Relaxed structures from a DFT study of interstitial O near the interface of HfO2 on Si(001)

They can include metastable forms and reference structures, such as a clean host or a free molecule. Learned potentials proposed many of the starting structures, and made any amorphous part.

A periodic cell (H4Hf39O91Si104), relaxed in r2SCAN:
238
Lattice="10.8885 0 0 0 10.8885 0 -0.3885 -0.5417 31.6355" pbc="T T T"
O 1.336 9.379 0.154
O 1.19 4.167 0.272
Si 7.644 8.398 0.393
Si 0.157 10.501 0.393
Si 5.361 10.719 0.427
Si 2.402 3.092 0.544
Si 10.866 5.21 0.643
Si 7.446 3.201 0.73
Si 5.828 4.994 0.723
Si 2.392 8.242 0.681
Si 1.228 1.339 1.671
Si 9.326 9.505 1.692
Si 6.531 1.361 1.831
Si 3.969 4.135 1.923
Si 9.3 4.053 1.919
Si 6.691 6.817 1.895
Si 3.923 9.524 1.875
Si 1.132 6.775 1.956
Si 8.011 0.013 3.1
Si 10.724 2.634 3.136
Si 2.547 0.046 3.165
Si 5.28 8.155 3.22
Si 10.626 8.181 3.193
Si 5.215 2.687 3.271
Si 2.581 5.477 3.26
Si 8.05 5.499 3.289
Si 9.347 1.34 4.528
Si 1.185 4.053 4.518
Si 1.151 9.559 4.507
Si 6.66 9.553 4.516
Si 3.868 1.351 4.615
Si 6.621 4.096 4.561
Si 3.902 6.845 4.607
Si 9.377 6.839 4.646
Si 5.286 -0.002 5.906
Si 10.693 0.003 5.907
Si 2.521 2.737 5.938
Si 8 2.727 5.893
Si 10.754 5.438 5.917
Si 5.26 5.458 5.929
Si 2.514 8.213 5.905
Si 7.981 8.208 5.931
Si 1.152 1.377 7.268
Si 6.633 1.375 7.273
Si 3.894 4.106 7.293
Si 9.359 4.093 7.254
Si 1.196 6.824 7.288
Si 6.618 6.838 7.267
Si 3.9 9.548 7.259
Si 9.342 9.551 7.297
Si 2.542 0.034 8.599
Si 5.274 2.746 8.633
Si 10.703 2.745 8.632
Si 7.996 5.474 8.588
Si 5.245 8.182 8.624
Si 10.703 8.182 8.639
Si 7.983 0.023 8.659
Si 2.55 5.474 8.665
Si 3.873 1.4 9.973
Si 9.354 1.399 10.004
Si 1.166 4.104 10.007
Si 6.655 4.131 9.965
Si 3.928 6.826 10.021
Si 9.329 6.813 9.983
Si 6.586 9.544 9.996
Si 1.199 9.564 9.963
Si -0.137 0.049 11.332
Si 5.215 0.046 11.329
Si 8.014 2.8 11.343
Si 7.938 8.147 11.332
Si 2.549 8.214 11.328
Si 2.54 2.759 11.37
Si 5.301 5.448 11.364
Si 10.681 5.462 11.356
Si 6.569 1.477 12.614
Si 1.189 6.833 12.649
Si 9.337 9.549 12.574
Si 3.928 4.104 12.728
Si 3.858 9.591 12.718
Si 1.188 1.417 12.764
Si 9.36 4.121 12.793
Si 6.622 6.789 12.778
Si 7.987 0.106 13.805
Si 10.682 8.194 13.931
Si 2.595 5.534 14.022
Si 5.218 8.209 14.032
Si 2.519 0.053 14.144
Si 5.255 2.733 14.13
Si -0.108 2.808 14.179
Si 7.976 5.417 14.204
Si 6.692 9.629 15.134
Si 9.244 1.387 15.296
Si 9.46 6.823 15.392
Si 3.707 7.064 15.436
Si 1.068 9.528 15.36
Si 1.419 4.151 15.517
Si 3.976 1.304 15.555
Si 6.613 4.014 15.603
Si 8.089 8.361 16.44
Si 10.292 -0.235 16.538
O 4.469 6.22 16.625
Si 0.212 5.755 16.715
Si 5.576 -0.012 16.754
Si 7.696 2.307 16.786
Si 2.974 2.933 16.93
Si 2.324 8.302 16.876
H 1.262 7.01 17.03
O 9.151 9.517 17.181
O 6.644 1.129 17.32
Si 5.292 5.008 17.289
O 6.993 7.63 17.345
O 4.151 3.846 17.739
O 10.591 0.41 18.023
H 8.376 2.862 17.983
O 5.067 9.887 17.97
O 2.285 2.268 18.241
O -0.115 5.277 18.197
O 5.95 5.577 18.653
Hf 6.018 7.944 19.081
Hf 9.252 10.19 19.31
O 7.753 8.926 19.429
Hf 1.001 1.349 19.476
O 3.946 7.794 19.583
O 1.661 10.258 19.568
Hf 3.667 9.91 19.652
O 10.571 2.775 19.816
O 8.094 0.843 19.891
O 4.327 0.995 19.921
O 8.614 6.102 19.894
Hf 10.114 4.784 20.021
O 6.003 2.933 20.095
Hf 3.975 3.103 20.23
O 10.148 8.691 20.287
O 2.509 4.499 20.493
Hf 6.865 4.896 20.507
O 5.49 9.65 20.595
O 8.527 3.718 20.723
O 10.489 0.319 20.797
Hf 6.251 0.824 20.777
O 6.556 7.091 20.804
O 2.108 1.925 21.075
O 4.84 5.002 21.09
Hf 3.348 6.551 21.149
Hf 8.435 7.808 21.199
Hf 9.221 1.93 21.419
Hf 0.877 9.523 21.478
O 0.378 5.225 21.56
O 1.534 7.587 21.588
O 2.967 10.004 21.613
O 7.625 9.849 21.893
O 7.314 1.865 22.207
O 4.068 2.819 22.271
Hf 1.689 3.75 22.301
O 4.425 7.607 22.345
O 9.156 6.282 22.442
O 5.248 0.39 22.64
O -0.201 2.773 22.573
O 6.915 4.878 22.559
Hf 3.21 0.794 22.737
Hf 5.714 9.045 22.745
O 10.172 8.676 22.83
O 3.046 5.381 22.949
Hf 0.177 6.715 23.016
O 1.087 -0.306 23.269
Hf 5.024 4.478 23.255
O 7.443 7.922 23.274
O 9.256 0.718 23.395
O 2.061 2.195 23.692
Hf 8.627 9.715 23.727
Hf 7.85 5.972 24.042
Hf 0.232 1.431 24.103
Hf 6.779 1.444 24.113
O 0.879 4.997 24.077
O 1.645 7.688 24.354
O 6.694 10.316 24.444
O 3.315 -0.316 24.491
O 5.991 3.207 24.461
O 5.732 5.955 24.538
O 4.993 8.547 24.759
O 9.954 6.622 24.858
Hf 2.633 5.957 24.963
O 3.67 4.2 25.107
O 8.566 4.383 25.226
Hf 1.673 9.535 25.277
O 5.124 1.283 25.587
O 0.269 2.82 25.55
O 8.89 9.579 25.713
O 0.75 0.359 25.811
O 8.013 1.48 25.762
Hf 10.535 4.765 25.78
O 7.667 7.002 25.87
Hf 4.796 10.227 25.899
Hf 5.69 7.218 26.112
Hf 4.408 2.955 26.41
O 3.672 6.806 26.5
O 1.427 5.625 26.56
Hf 9.428 7.736 26.587
Hf 7.812 3.259 26.849
O 0.371 8.666 26.751
O 3.07 9.452 26.8
O 5.952 4.164 26.909
O 6.249 9.17 27.06
Hf 8.027 -0.166 27.311
O 2.531 2.662 27.35
Hf 0.5 1.795 27.372
O 9.788 3.346 27.366
O 9.912 5.957 27.523
O 4.509 0.3 27.943
O 9.836 0.466 27.864
O 7.102 1.67 28.006
Hf 2.343 6.647 28.128
O 6.134 6.709 28.131
O 8.914 8.87 28.226
O 1.449 0.196 28.564
O 7.841 4.293 28.749
O 3.689 5.27 28.685
Hf -0.056 9.696 28.702
O 4.75 2.93 28.785
Hf 3.139 9.909 28.819
Hf 5.873 4.866 28.889
Hf 10.104 4.596 29.028
O 1.657 8.441 29.019
O 0.549 2.95 29.099
O 6.957 -0.463 29.198
Hf 2.525 3.602 29.156
O 1.215 5.344 29.193
Hf 6.381 8.462 29.184
Hf 5.65 1.142 29.277
O 4.4 8.428 29.262
O 7.507 7.364 30.509
O 10.201 10.251 30.513
O 4.427 -0.036 30.645
O 2.787 2.432 30.756
O 5.369 4.883 30.803
H 7.271 2.325 30.886
O 9.769 5.131 30.908
H 2.658 7.014 31.168
O 6.093 9.03 31.592

A periodic cell (H4Hf39O91Si104, charge -2), relaxed in r2SCAN:
238
Lattice="10.8885 0 0 0 10.8885 0 -0.3885 -0.5417 31.6355" pbc="T T T"
O 1.317 9.319 0.161
O 1.209 4.135 0.253
Si 7.624 8.348 0.379
Si 0.16 10.46 0.427
Si 5.338 10.681 0.441
Si 2.415 3.05 0.543
Si 7.439 3.15 0.742
Si 5.824 4.946 0.743
Si -0.005 5.164 0.673
Si 2.382 8.194 0.704
Si 1.248 1.288 1.687
Si 9.319 9.441 1.691
Si 6.535 1.298 1.841
Si 9.315 3.988 1.924
Si 3.977 4.069 1.94
Si 6.701 6.764 1.904
Si 3.923 9.468 1.895
Si 1.147 6.715 1.993
Si 10.732 2.567 3.148
Si 8.016 10.831 3.108
Si 2.555 -0.012 3.186
Si 5.285 8.088 3.233
Si 10.622 8.117 3.205
Si 5.22 2.615 3.285
Si 2.596 5.406 3.284
Si 8.066 5.438 3.292
Si 9.367 1.258 4.542
Si 1.2 3.974 4.538
Si 1.16 9.486 4.522
Si 6.673 9.477 4.532
Si 3.884 1.276 4.643
Si 6.643 4.02 4.565
Si 3.926 6.763 4.635
Si 9.392 6.764 4.666
Si 5.3 -0.082 5.916
Si 10.706 -0.076 5.92
Si 8.023 2.641 5.891
Si 5.288 5.373 5.938
Si 10.769 5.359 5.923
Si 2.529 8.128 5.91
Si 7.995 8.123 5.941
Si 2.539 2.654 5.953
Si 1.176 1.284 7.285
Si 6.661 1.284 7.278
Si 3.93 4.012 7.302
Si 9.385 3.999 7.256
Si 1.219 6.73 7.298
Si 6.645 6.745 7.287
Si 3.922 9.455 7.269
Si 9.365 9.457 7.308
Si 2.566 -0.071 8.6
Si 8.008 -0.071 8.648
Si 5.294 2.636 8.631
Si 10.724 2.653 8.623
Si 8.034 5.377 8.585
Si 5.263 8.083 8.62
Si 10.727 8.082 8.637
Si 2.592 5.383 8.652
Si 6.674 4.034 9.95
Si 3.91 1.269 9.982
Si 9.384 1.296 9.991
Si 1.219 3.998 9.983
Si 3.947 6.737 10.03
Si 9.378 6.699 9.992
Si 6.619 9.435 9.986
Si 1.229 9.451 9.975
Si -0.115 -0.06 11.309
Si 5.242 -0.1 11.33
Si 2.572 2.63 11.342
Si 8.042 2.693 11.296
Si 5.318 5.35 11.335
Si -0.106 5.37 11.327
Si 7.962 8.028 11.303
Si 2.575 8.111 11.354
Si 9.368 9.421 12.54
Si 6.605 1.351 12.567
Si 1.238 1.273 12.75
Si 3.953 3.985 12.684
Si 9.458 3.994 12.685
Si 1.253 6.721 12.713
Si 6.646 6.673 12.759
Si 3.906 9.446 12.778
Si 7.992 -0.047 13.742
Si 10.689 8.103 13.925
Si 5.282 2.617 14.035
Si 8.108 5.314 14.045
Si -0.083 2.673 14.104
Si 2.656 5.351 14.058
Si 5.24 8.019 14.112
Si 2.577 -0.053 14.178
Si 6.677 9.543 15.134
Si 9.322 1.191 15.192
Si 6.832 3.813 15.344
Si 9.448 6.733 15.378
Si 1.129 9.387 15.395
Si 1.304 4.065 15.494
Si 3.992 1.314 15.562
Si 3.876 6.704 15.604
Si 8.093 8.305 16.442
O 6.229 4.759 16.543
Si 10.349 10.536 16.54
Si 1.957 7.592 16.619
Si 5.571 -0.032 16.717
Si 7.803 2.15 16.652
Si 0.311 5.845 16.678
Si 2.909 2.984 16.885
O 9.181 9.451 17.21
O 6.714 1.041 17.284
Si 4.947 5.367 17.285
O 6.981 7.67 17.416
O 3.946 4.07 17.692
H 8.453 2.793 17.824
O 10.574 0.427 17.994
H 2.19 8.011 18.023
O 5.001 9.926 17.982
O -0.068 5.428 18.206
O 2.307 2.304 18.253
O 5.479 5.96 18.707
Hf 5.932 8.092 19.071
Hf 9.197 10.282 19.286
Hf 0.946 1.447 19.439
O 7.688 9.053 19.45
O 3.841 8.012 19.639
O 1.639 10.351 19.554
Hf 3.643 10.09 19.699
O 10.53 2.895 19.787
O 8.05 0.952 19.898
O 4.313 1.151 19.941
O 8.527 6.222 19.877
Hf 10.066 4.922 19.954
O 5.94 3.116 20.059
Hf 3.908 3.247 20.195
O 10.09 8.81 20.305
O 2.457 4.64 20.49
Hf 6.788 5.048 20.501
O 5.452 9.819 20.648
O 8.461 3.842 20.658
O 10.448 0.437 20.782
Hf 6.217 0.971 20.79
O 6.484 7.237 20.82
O 2.048 2.044 21.052
O 4.782 5.136 21.133
Hf 3.31 6.696 21.156
Hf 8.362 7.933 21.201
Hf 9.177 2.075 21.375
O 0.303 5.336 21.539
Hf 0.827 9.647 21.48
O 1.484 7.71 21.601
O 2.915 10.155 21.639
O 7.591 9.957 21.922
O 7.285 2.009 22.202
O 4.001 2.949 22.247
Hf 1.629 3.872 22.277
O 9.105 6.41 22.443
O 4.369 7.746 22.372
O 6.877 4.99 22.534
O -0.258 2.884 22.564
O 5.218 0.547 22.668
Hf 3.173 0.94 22.751
Hf 5.678 9.173 22.768
O 10.142 8.794 22.854
O 2.985 5.5 22.955
Hf 0.129 6.822 23.009
Hf 4.97 4.591 23.25
O 1.036 -0.186 23.275
O 7.396 8.029 23.295
O 9.188 0.834 23.426
O 2.004 2.327 23.683
Hf 8.594 9.817 23.748
Hf 7.814 6.069 24.049
Hf 0.178 1.544 24.097
Hf 6.766 1.547 24.115
O 0.824 5.103 24.076
O 5.929 3.289 24.42
O 1.606 7.795 24.361
O 3.281 -0.177 24.506
O 5.707 6.052 24.538
O 6.646 10.419 24.45
O 4.947 8.652 24.779
O 9.91 6.717 24.862
Hf 2.582 6.059 24.972
O 3.638 4.311 25.114
O 8.525 4.473 25.247
Hf 1.636 9.642 25.282
O 5.12 1.388 25.644
O 0.232 2.922 25.555
O 8.826 9.669 25.736
O 0.701 0.464 25.805
O 7.97 1.567 25.795
Hf 10.498 4.865 25.794
O 7.633 7.094 25.878
Hf 4.755 10.33 25.924
Hf 5.657 7.316 26.123
Hf 4.379 3.06 26.424
O 3.643 6.892 26.506
O 1.394 5.727 26.576
Hf 9.394 7.826 26.6
O 0.322 8.778 26.733
O 3.025 9.555 26.802
Hf 7.797 3.329 26.89
O 5.945 4.233 26.917
O 6.201 9.244 27.079
Hf 7.99 -0.095 27.353
Hf 0.47 1.879 27.376
O 2.501 2.743 27.358
O 9.775 3.438 27.383
O 9.878 6.049 27.541
O 9.803 0.555 27.888
O 4.485 0.352 27.983
O 7.088 1.735 28.064
O 6.102 6.77 28.131
Hf 2.361 6.726 28.163
O 8.888 8.955 28.241
O 1.423 0.272 28.562
O 3.685 5.316 28.689
Hf -0.083 9.774 28.714
O 4.732 2.983 28.77
O 7.826 4.362 28.772
Hf 3.105 9.981 28.849
Hf 5.859 4.927 28.914
O 1.611 8.514 29.01
O 0.533 3.021 29.109
Hf 10.105 4.678 29.051
O 6.911 -0.42 29.223
Hf 2.509 3.653 29.182
O 1.211 5.415 29.202
O 4.305 8.415 29.204
Hf 6.306 8.505 29.219
Hf 5.625 1.202 29.326
O 7.455 7.34 30.471
O 10.219 10.258 30.543
O 4.396 -0.069 30.645
O 2.788 2.418 30.732
O 5.348 4.854 30.818
H 7.232 2.28 30.883
O 9.786 5.129 30.943
H 2.641 6.985 31.171
O 6.052 8.981 31.547

A periodic cell (H4Hf39O91Si104), relaxed in HSE06:
238
Lattice="10.8885 0 0 0 10.8885 0 -0.3885 -0.5417 31.6355" pbc="T T T"
O 1.323 9.363 0.184
O 1.174 4.142 0.307
Si 7.632 8.396 0.408
Si 0.155 10.494 0.406
Si 5.357 10.717 0.444
Si 2.397 3.082 0.56
Si 5.823 4.981 0.742
Si 10.862 5.197 0.661
Si 2.381 8.234 0.711
Si 7.434 3.192 0.769
Si 1.222 1.327 1.688
Si 9.318 9.497 1.701
Si 6.521 1.347 1.859
Si 9.292 4.045 1.938
Si 3.962 4.121 1.938
Si 6.681 6.809 1.908
Si 3.915 9.52 1.891
Si 1.123 6.759 1.977
Si 8.002 -0.005 3.114
Si 10.714 2.618 3.147
Si 2.535 0.033 3.181
Si 5.266 8.141 3.231
Si 10.61 8.166 3.202
Si 5.2 2.671 3.286
Si 2.572 5.458 3.274
Si 8.036 5.488 3.3
Si 9.337 1.323 4.536
Si 1.174 4.033 4.526
Si 1.137 9.54 4.513
Si 6.649 9.534 4.524
Si 3.854 1.335 4.629
Si 6.609 4.08 4.567
Si 3.89 6.826 4.617
Si 9.363 6.824 4.655
Si 5.272 -0.024 5.909
Si 10.678 -0.019 5.911
Si 2.505 2.716 5.946
Si 7.984 2.706 5.894
Si 5.245 5.436 5.934
Si 10.739 5.417 5.918
Si 2.495 8.187 5.908
Si 7.964 8.188 5.938
Si 9.345 4.07 7.25
Si 1.136 1.352 7.27
Si 6.619 1.352 7.272
Si 3.878 4.083 7.295
Si 1.178 6.797 7.291
Si 6.603 6.813 7.269
Si 3.884 9.52 7.254
Si 9.326 9.528 7.3
Si 2.523 -0.001 8.589
Si 5.256 2.718 8.629
Si 10.683 2.719 8.627
Si 7.982 5.445 8.582
Si 5.224 8.154 8.617
Si 10.682 8.153 8.638
Si 7.965 -0.002 8.657
Si 2.529 5.443 8.665
Si 3.855 1.359 9.957
Si 9.335 1.374 9.996
Si 1.145 4.071 10.005
Si 6.64 4.101 9.955
Si 3.905 6.799 10.013
Si 9.311 6.78 9.98
Si 1.178 9.533 9.956
Si 6.565 9.514 9.986
Si 5.196 0.013 11.318
Si 10.728 0.017 11.318
Si 2.511 2.698 11.348
Si 7.998 2.772 11.333
Si 5.279 5.417 11.343
Si 7.906 8.109 11.319
Si 2.524 8.18 11.32
Si 10.663 5.431 11.355
Si 9.307 9.514 12.546
Si 6.556 1.442 12.595
Si 1.171 6.803 12.649
Si 3.912 4.04 12.672
Si 3.834 9.558 12.703
Si 1.16 1.369 12.761
Si 9.338 4.089 12.786
Si 6.59 6.753 12.768
Si 7.959 0.059 13.788
Si 10.629 8.16 13.911
Si 2.572 5.43 13.969
Si 5.186 8.178 14.02
Si 2.503 0.008 14.143
Si 5.236 2.699 14.093
Si -0.127 2.774 14.167
Si 7.954 5.396 14.19
Si 6.66 9.594 15.133
Si 9.221 1.348 15.264
Si 1.016 9.5 15.348
Si 9.442 6.775 15.393
Si 3.7 6.936 15.374
Si 3.954 1.295 15.522
Si 1.353 4.14 15.508
Si 6.584 3.986 15.566
Si 8.083 8.339 16.43
Si 10.262 -0.256 16.538
O 4.494 6.232 16.621
Si 1.865 7.737 16.566
Si 5.535 -0.02 16.73
Si 7.669 2.277 16.741
Si 0.325 5.896 16.7
Si 2.945 2.933 16.884
O 9.132 9.506 17.178
O 6.618 1.108 17.287
Si 5.287 4.987 17.272
O 6.989 7.646 17.365
O 4.122 3.845 17.695
H 8.354 2.834 17.932
H 2.298 8.126 17.927
O 10.585 0.397 18.011
O 4.993 9.906 17.952
O 2.271 2.24 18.184
O -0.008 5.421 18.205
O 5.958 5.531 18.634
Hf 6.016 7.982 19.082
Hf 9.251 10.208 19.311
O 7.751 8.953 19.44
Hf 1.015 1.36 19.455
O 1.695 10.264 19.542
O 3.947 7.853 19.578
Hf 3.704 9.978 19.703
O 10.604 2.807 19.786
O 8.11 0.867 19.901
O 8.647 6.127 19.906
O 4.353 1.04 19.951
Hf 10.166 4.825 19.962
O 6.018 2.954 20.128
Hf 3.992 3.147 20.25
O 10.146 8.725 20.301
O 2.528 4.542 20.497
Hf 6.891 4.917 20.501
O 5.518 9.693 20.61
O 8.561 3.746 20.674
O 10.512 0.349 20.779
Hf 6.278 0.871 20.802
O 6.568 7.092 20.771
O 2.124 1.964 21.051
O 4.857 5.031 21.093
Hf 3.366 6.59 21.152
Hf 8.437 7.821 21.195
Hf 9.246 1.977 21.395
O 0.379 5.251 21.549
Hf 0.882 9.55 21.478
O 1.547 7.619 21.588
O 2.968 10.05 21.63
O 7.638 9.873 21.909
O 7.356 1.896 22.224
O 4.058 2.865 22.277
Hf 1.696 3.785 22.294
O 4.451 7.65 22.334
O 9.169 6.323 22.458
O -0.184 2.796 22.563
O 6.933 4.899 22.559
O 5.263 0.439 22.654
Hf 3.218 0.836 22.748
O 10.199 8.707 22.839
Hf 5.733 9.085 22.769
O 3.059 5.426 22.947
Hf 0.188 6.74 23.013
O 1.105 -0.272 23.27
Hf 5.037 4.518 23.252
O 7.451 7.943 23.267
O 9.282 0.733 23.405
O 2.065 2.23 23.682
Hf 8.645 9.738 23.728
Hf 7.868 5.991 24.049
Hf 0.242 1.458 24.1
Hf 6.791 1.469 24.126
O 0.894 5.027 24.076
O 1.654 7.715 24.356
O 6.708 10.34 24.44
O 3.334 -0.281 24.498
O 5.963 3.216 24.453
O 5.76 5.976 24.543
O 5.011 8.57 24.769
O 9.968 6.636 24.864
Hf 2.638 5.987 24.964
O 3.685 4.242 25.1
O 8.579 4.402 25.246
Hf 1.686 9.565 25.274
O 5.153 1.299 25.62
O 0.278 2.842 25.553
O 8.89 9.593 25.718
O 0.769 0.389 25.804
O 8.015 1.499 25.777
Hf 10.55 4.787 25.787
O 7.686 7.026 25.87
Hf 4.807 10.245 25.911
Hf 5.71 7.236 26.121
Hf 4.428 2.988 26.392
O 3.687 6.826 26.5
O 1.445 5.652 26.565
Hf 9.449 7.755 26.586
O 0.377 8.706 26.742
O 3.079 9.479 26.797
Hf 7.842 3.269 26.881
O 5.978 4.158 26.926
O 6.253 9.171 27.068
Hf 8.052 -0.158 27.327
O 2.559 2.678 27.349
Hf 0.526 1.813 27.37
O 9.821 3.374 27.376
O 9.935 5.977 27.53
O 9.862 0.483 27.867
O 4.536 0.289 27.96
O 7.143 1.673 28.04
Hf 2.377 6.653 28.135
O 6.146 6.709 28.136
O 8.943 8.892 28.225
O 1.469 0.207 28.565
O 3.718 5.266 28.68
Hf -0.037 9.713 28.704
O 4.773 2.925 28.799
O 7.861 4.301 28.76
Hf 3.151 9.918 28.817
Hf 5.89 4.862 28.905
Hf 10.144 4.615 29.036
O 1.67 8.449 29.007
O 0.581 2.966 29.093
O 6.969 -0.472 29.201
Hf 2.555 3.602 29.164
O 1.252 5.35 29.201
Hf 6.372 8.462 29.19
Hf 5.676 1.139 29.287
O 4.394 8.42 29.255
O 7.488 7.37 30.524
O 10.226 10.252 30.523
O 4.445 -0.038 30.656
O 2.781 2.44 30.775
O 5.378 4.855 30.819
H 7.263 2.313 30.927
O 9.791 5.123 30.918
H 2.648 7.012 31.197
O 6.084 9.026 31.616

A periodic cell (H4Hf39O91Si104, charge -2), relaxed in HSE06:
238
Lattice="10.8885 0 0 0 10.8885 0 -0.3885 -0.5417 31.6355" pbc="T T T"
O 6.503 9.599 0.007
O 1.34 9.366 0.183
O 1.179 4.145 0.315
Si 7.644 8.408 0.399
Si 0.162 10.486 0.398
Si 5.393 10.75 0.465
Si 2.399 3.078 0.553
Si 5.835 4.979 0.743
Si 10.864 5.198 0.66
Si 2.401 8.238 0.704
Si 7.451 3.192 0.774
Si 1.23 1.319 1.682
Si 9.336 9.486 1.704
Si 6.553 1.353 1.888
Si 9.305 4.042 1.944
Si 3.976 4.106 1.931
Si 6.699 6.809 1.9
Si 3.938 9.525 1.883
Si 1.141 6.757 1.967
Si 8.027 -0.016 3.124
Si 10.726 2.608 3.146
Si 2.549 0.025 3.176
Si 5.281 8.135 3.226
Si 10.63 8.156 3.202
Si 5.215 2.669 3.296
Si 2.584 5.447 3.263
Si 8.047 5.485 3.301
Si 9.36 1.309 4.542
Si 1.192 4.021 4.522
Si 1.156 9.528 4.513
Si 6.667 9.519 4.525
Si 3.869 1.322 4.629
Si 6.624 4.075 4.571
Si 3.905 6.812 4.606
Si 9.382 6.812 4.655
Si 5.287 -0.041 5.909
Si 10.697 -0.036 5.914
Si 2.519 2.701 5.946
Si 7.999 2.69 5.89
Si 5.254 5.424 5.932
Si 10.756 5.4 5.917
Si 2.513 8.168 5.904
Si 7.982 8.171 5.94
Si 9.36 4.049 7.245
Si 1.155 1.333 7.271
Si 6.638 1.333 7.271
Si 3.896 4.063 7.296
Si 1.2 6.775 7.29
Si 6.613 6.796 7.264
Si 3.903 9.497 7.252
Si 9.347 9.508 7.303
Si 2.539 -0.029 8.587
Si 5.271 2.69 8.629
Si 10.698 2.696 8.623
Si 7.983 5.416 8.568
Si 5.244 8.135 8.621
Si 10.703 8.126 8.638
Si 7.983 -0.023 8.659
Si 2.55 5.422 8.669
Si 3.879 1.319 9.954
Si 9.359 1.347 9.999
Si 1.162 4.041 9.998
Si 6.658 4.069 9.957
Si 9.313 6.746 9.955
Si 3.931 6.776 10.017
Si 1.205 9.501 9.961
Si 6.588 9.493 9.992
Si -0.139 -0.015 11.321
Si 5.21 -0.026 11.334
Si 2.531 2.658 11.333
Si 8.014 2.735 11.339
Si 5.302 5.387 11.346
Si 10.657 5.4 11.323
Si 7.93 8.075 11.311
Si 2.553 8.157 11.332
Si 9.328 9.479 12.548
Si 6.565 1.412 12.607
Si 1.162 6.763 12.602
Si 3.903 4.019 12.652
Si 3.885 9.5 12.747
Si 1.196 1.325 12.762
Si 9.363 4.055 12.779
Si 6.617 6.733 12.765
Si 7.951 -0.007 13.792
Si 2.571 5.436 13.917
Si 10.687 8.145 13.904
Si 5.256 2.715 14.08
Si 5.163 8.044 14.078
Si 2.541 -0.03 14.164
Si -0.103 2.724 14.153
Si 7.984 5.373 14.174
Si 6.666 9.502 15.145
Si 9.261 1.268 15.233
Si 3.937 6.529 15.432
Si 9.511 6.74 15.363
Si 1.14 9.382 15.393
Si 3.992 1.301 15.524
Si 1.396 4.1 15.462
Si 6.571 4.024 15.558
Si 8.169 8.298 16.424
Si 2.103 7.554 16.496
Si 10.349 10.572 16.532
Si 5.576 -0.028 16.716
Si 7.713 2.28 16.686
Si 0.409 5.862 16.66
Si 3.001 2.966 16.895
O 9.199 9.472 17.18
O 6.678 1.087 17.251
Si 5.41 5.008 17.405
O 7.161 7.59 17.421
O 4.146 3.871 17.737
H 8.489 2.757 17.849
H 2.367 7.986 17.888
O 10.6 0.399 17.997
O 4.934 6.432 18.006
O 5.008 9.923 17.966
O 2.307 2.256 18.196
O 0.058 5.411 18.176
O 6.585 4.602 18.451
Hf 5.863 8.012 18.904
Hf 9.214 10.231 19.298
Hf 1.011 1.365 19.429
O 7.672 9.036 19.456
O 1.661 10.272 19.564
O 3.806 8.004 19.671
Hf 3.667 10.037 19.745
O 10.604 2.799 19.762
O 8.109 0.901 19.93
Hf 10.234 4.808 19.927
O 8.743 6.129 19.895
O 4.343 1.07 19.987
Hf 3.974 3.157 20.209
O 10.067 8.753 20.337
O 5.981 2.879 20.365
Hf 6.911 4.827 20.399
O 2.483 4.553 20.489
O 6.519 6.974 20.477
O 8.618 3.771 20.72
O 5.447 9.726 20.703
O 10.502 0.362 20.775
Hf 6.288 0.856 20.881
O 4.84 5.039 20.973
Hf 8.333 7.739 21.021
O 2.091 1.964 21.059
Hf 3.364 6.612 21.097
Hf 9.249 1.987 21.411
Hf 0.85 9.584 21.495
O 0.359 5.273 21.558
O 1.517 7.653 21.592
O 2.936 10.088 21.673
O 7.486 10.102 22.007
O 7.399 1.938 22.298
O 3.937 2.967 22.283
Hf 1.71 3.813 22.3
O 4.508 7.604 22.304
O 9.14 6.406 22.456
O -0.175 2.814 22.571
O 6.898 4.952 22.551
O 5.213 0.562 22.724
Hf 3.174 0.908 22.745
Hf 5.641 9.148 22.785
O 3.047 5.484 22.928
O 10.226 8.783 22.91
Hf 0.158 6.786 22.988
O 7.36 7.983 23.122
Hf 5.017 4.569 23.194
O 1.112 -0.221 23.292
O 9.319 0.716 23.412
O 2.046 2.268 23.728
Hf 8.599 9.755 23.674
Hf 7.822 6.043 24
Hf 0.22 1.491 24.109
Hf 6.722 1.501 24.128
O 0.874 5.074 24.073
O 5.876 3.245 24.441
O 1.641 7.76 24.356
O 3.321 -0.247 24.509
O 5.716 5.997 24.544
O 6.621 10.373 24.532
O 4.935 8.573 24.781
Hf 2.61 6.028 24.939
O 9.946 6.673 24.857
O 3.625 4.284 25.087
O 8.53 4.459 25.239
Hf 1.666 9.614 25.239
O 0.232 2.884 25.561
O 5.112 1.345 25.668
O 8.851 9.643 25.689
O 0.76 0.433 25.826
O 7.988 1.553 25.765
Hf 10.51 4.834 25.767
O 7.643 7.116 25.805
Hf 4.798 10.279 25.904
Hf 5.665 7.252 26.111
Hf 4.385 3.046 26.366
O 3.651 6.832 26.515
Hf 9.412 7.805 26.545
O 1.399 5.687 26.552
O 0.336 8.753 26.732
O 3.05 9.486 26.791
Hf 7.802 3.311 26.861
O 5.939 4.206 26.918
O 6.217 9.188 27.08
Hf 8.015 -0.115 27.287
Hf 0.486 1.851 27.364
O 2.517 2.717 27.351
O 9.774 3.412 27.375
O 9.886 6.023 27.52
O 9.824 0.515 27.86
O 4.5 0.307 27.968
O 7.114 1.715 28.028
Hf 2.317 6.664 28.112
O 6.11 6.738 28.135
O 8.901 8.924 28.202
O 1.435 0.23 28.572
O 3.67 5.298 28.706
Hf -0.074 9.737 28.67
O 4.739 2.961 28.798
O 7.821 4.342 28.76
Hf 3.11 9.926 28.772
Hf 5.848 4.89 28.899
Hf 10.09 4.65 29.021
O 1.636 8.456 28.989
O 0.534 2.995 29.097
O 6.954 -0.43 29.185
Hf 2.512 3.626 29.161
O 1.2 5.37 29.195
Hf 6.368 8.503 29.172
Hf 5.645 1.169 29.274
O 4.4 8.501 29.311
O 7.489 7.396 30.511
O 10.215 10.233 30.52
O 4.498 0.048 30.713
O 2.758 2.443 30.758
O 5.373 4.863 30.825
H 7.287 2.305 30.938
O 9.775 5.119 30.927
H 2.663 7.018 31.187
